DFT results

| Compound | Symmetry | Functional | Interband ε2 (3 eV) | Interband ε2 (5 eV) |
|---|---|---|---|---|
| monoclinic AuSnTe$_4$ (gold tin telluride) | #10 | r2SCAN+rVV10 | 9.8 | 7.3 |